Simulation summary

## Ra2P2Se6 (space group P21/c)
r²SCAN+rVV10 results
pressure coefficient of the mean refractive index: 58.86 10⁻³ per GPa
largest stress-optical coefficient: 37.74 per TPa
maximum M$_2$ (longitudinal acoustic mode): 160 10⁻¹⁵ s³/kg
max. Brillouin FOM (n⁷p²/ρv): 1774.6 10⁻⁹ m² s/kg

## Mg$_2$P$_2$Se$_6$ (space group R$\bar{3}$)
r²SCAN+rVV10 results
pressure coefficient of the mean refractive index: 70.81 10⁻³ per GPa
largest stress-optical coefficient: 65.87 per TPa
maximum M$_2$ (longitudinal acoustic mode): 502.1 10⁻¹⁵ s³/kg
max. Brillouin FOM (n⁷p²/ρv): 2575.6 10⁻⁹ m² s/kg

## Zn$_2$PCl (space group Pmc2$_1$)
r²SCAN+rVV10 results
pressure coefficient of the mean refractive index: 10.92 10⁻³ per GPa
largest stress-optical coefficient: 26 per TPa
maximum M$_2$ (longitudinal acoustic mode): 9.64 10⁻¹⁵ s³/kg
max. Brillouin FOM (n⁷p²/ρv): 376.4 10⁻⁹ m² s/kg

## TaNaKr$_2$F$_6$ (space group Fm$\bar{3}$m)
r²SCAN+rVV10 results
pressure coefficient of the mean refractive index: 19.21 10⁻³ per GPa
maximum M$_2$ (longitudinal acoustic mode): 13.94 10⁻¹⁵ s³/kg
max. Brillouin FOM (n⁷p²/ρv): 99.2 10⁻⁹ m² s/kg

## wurtzite LiI
r²SCAN+rVV10 results
pressure coefficient of the mean refractive index: 28.07 10⁻³ per GPa
largest stress-optical coefficient: 13.1 per TPa
maximum M$_2$ (longitudinal acoustic mode): 20.65 10⁻¹⁵ s³/kg
max. Brillouin FOM (n⁷p²/ρv): 204.6 10⁻⁹ m² s/kg

## LiClF$_2$ (space group C2)
DFT (r2SCAN) results
pressure coefficient of the mean refractive index: 43.58 10⁻³ per GPa
maximum M$_2$ (longitudinal acoustic mode): 50.12 10⁻¹⁵ s³/kg
max. Brillouin FOM (n⁷p²/ρv): 868.4 10⁻⁹ m² s/kg

## RuLi$_2$ONCl$_5$ (space group Pmn2$_1$)
DFT (r2SCAN) results
pressure coefficient of the mean refractive index: 43.23 10⁻³ per GPa
largest stress-optical coefficient: 15.11 per TPa
maximum M$_2$ (longitudinal acoustic mode): 44.16 10⁻¹⁵ s³/kg
max. Brillouin FOM (n⁷p²/ρv): 989.3 10⁻⁹ m² s/kg

## TiLi$_2$Cl$_6$ (space group P$\bar{3}$1m)
r²SCAN+rVV10 results
pressure coefficient of the mean refractive index: 25.50 10⁻³ per GPa
largest stress-optical coefficient: 11.25 per TPa
maximum M$_2$ (longitudinal acoustic mode): 17.93 10⁻¹⁵ s³/kg
max. Brillouin FOM (n⁷p²/ρv): 951 10⁻⁹ m² s/kg

## Li3Be2I7 (space group C2/m)
DFT (r2SCAN) results
pressure coefficient of the mean refractive index: 148.00 10⁻³ per GPa
maximum M$_2$ (longitudinal acoustic mode): 342.36 10⁻¹⁵ s³/kg
max. Brillouin FOM (n⁷p²/ρv): 961.2 10⁻⁹ m² s/kg

## Hg3Zn7Cl20 (space group C2)
r²SCAN+rVV10 results
pressure coefficient of the mean refractive index: 47.25 10⁻³ per GPa
maximum M$_2$ (longitudinal acoustic mode): 99.97 10⁻¹⁵ s³/kg
max. Brillouin FOM (n⁷p²/ρv): 750.4 10⁻⁹ m² s/kg

## BaBr$_2$F (space group C2/c)
r²SCAN+rVV10 results
pressure coefficient of the mean refractive index: 28.84 10⁻³ per GPa
largest stress-optical coefficient: 36.68 per TPa
maximum M$_2$ (longitudinal acoustic mode): 70.51 10⁻¹⁵ s³/kg
max. Brillouin FOM (n⁷p²/ρv): 1218 10⁻⁹ m² s/kg

## Cs2SnGeBr6 (space group P21/m)
r²SCAN+rVV10 results
pressure coefficient of the mean refractive index: 102.02 10⁻³ per GPa
maximum M$_2$ (longitudinal acoustic mode): 483.5 10⁻¹⁵ s³/kg
max. Brillouin FOM (n⁷p²/ρv): 1355.8 10⁻⁹ m² s/kg

## NaGaTe2 (space group Fdd2)
r²SCAN+rVV10 results
pressure coefficient of the mean refractive index: 59.81 10⁻³ per GPa
largest stress-optical coefficient: 75.3 per TPa
maximum M$_2$ (longitudinal acoustic mode): 117.53 10⁻¹⁵ s³/kg
max. Brillouin FOM (n⁷p²/ρv): 1582 10⁻⁹ m² s/kg

## LaSF (space group P4/nmm)
DFT (r2SCAN) results
pressure coefficient of the mean refractive index: 3.73 10⁻³ per GPa
largest stress-optical coefficient: 12.91 per TPa
maximum M$_2$ (longitudinal acoustic mode): 6.66 10⁻¹⁵ s³/kg
max. Brillouin FOM (n⁷p²/ρv): 190.3 10⁻⁹ m² s/kg

## RbCuO (space group I4/mmm)
r²SCAN+rVV10 results
pressure coefficient of the mean refractive index: 16.88 10⁻³ per GPa
largest stress-optical coefficient: 17.3 per TPa
maximum M$_2$ (longitudinal acoustic mode): 17 10⁻¹⁵ s³/kg
max. Brillouin FOM (n⁷p²/ρv): 245.4 10⁻⁹ m² s/kg

## CsRbCl2F2 (space group I4mm)
DFT (r2SCAN) results
pressure coefficient of the mean refractive index: 23.14 10⁻³ per GPa
largest stress-optical coefficient: 41.77 per TPa
maximum M$_2$ (longitudinal acoustic mode): 39.19 10⁻¹⁵ s³/kg

## Tl$_2$RbBSe$_3$ (space group P2$_1$)
r²SCAN+rVV10 results
pressure coefficient of the mean refractive index: 96.44 10⁻³ per GPa
largest stress-optical coefficient: 60.2 per TPa
maximum M$_2$ (longitudinal acoustic mode): 414.1 10⁻¹⁵ s³/kg
max. Brillouin FOM (n⁷p²/ρv): 4393.8 10⁻⁹ m² s/kg

## CsNa2BP2 (space group I4/mmm)
DFT (r2SCAN) results
pressure coefficient of the mean refractive index: 18.92 10⁻³ per GPa
largest stress-optical coefficient: 61.46 per TPa
maximum M$_2$ (longitudinal acoustic mode): 38.9 10⁻¹⁵ s³/kg
max. Brillouin FOM (n⁷p²/ρv): 1212.2 10⁻⁹ m² s/kg

## SrHI (space group P4/nmm)
DFT (r2SCAN) results
pressure coefficient of the mean refractive index: 89.18 10⁻³ per GPa
largest stress-optical coefficient: 73.64 per TPa
maximum M$_2$ (longitudinal acoustic mode): 473 10⁻¹⁵ s³/kg